HfScSi (space group Amm2, No. 38) was studied in r²SCAN (remark: the magnetic order is undecided), where its total magnetic moment per atom equals 0.10 μB per atom. Within r²SCAN, In2Ca2SrN4 (space group P21/m, No. 11) is found to have a crystal density of 4.92 g/cm^3, an E_hull (compound itself excluded from the hull) of 45 meV per atom, a cohesive energy per atom of 4.00 eV atom⁻¹ and a DOS at the Fermi level of 0.03 per eV per atom. the Li3GeS2(10-13) surface (space group P-3m1, No. 164) was studied in r²SCAN, where its surface energy equals 0.55 J/m². Within r²SCAN, Mg2W3Si4 (space group P21/c) is found to have an average volume per atom of 15.3 Å3/atom.